DFT results

At the GGA-PBEsol level, platinum on the ruthenium site in LaRuSi2 [P2_1/m] (1/8 substitution) shows a density of states within about 0.4 eV of the Fermi energy of 0.409 states/eV per atom.